H-covered Si(001)-2×1 with rebonded SB steps, reaction H* + H* → H2(g) (recombinative desorption) at two neighbouring rebonded atoms at a step's foot (Si-H and Si-H), 4.73 nm² cell | transition-state theory on r²SCAN+rVV10 (remark: this method missed its lab check on barriers) | log10 k (k in s⁻¹) at 400 °C: -3.1 | log10 k (k in s⁻¹) at 600 °C: 0.9 | log10 k (k in s⁻¹) at 800 °C: 3.4 | log10 k (k in s⁻¹) at 1000 °C: 5.1